compound  symmetry  system  functional  result
BaIrRhSi2  I-4m2  (100) surface, 4.1 Å film  WC  workfunction 4.47 eV
KLiBr2  Cmcm  (010) surface, 14.5 Å film  HSE  ionization energy 7.38 eV